Calculated properties

The (010) facet of O₈SiTi₂Zr (Cmmm) (9.7-Å-thick slab) was studied in HSE06, where its calculated energy band gap equals 2.8 eV.

Pd7Ag6 (R-3m) was studied in HSE06, where its calculated energy band gap equals 0.0 eV.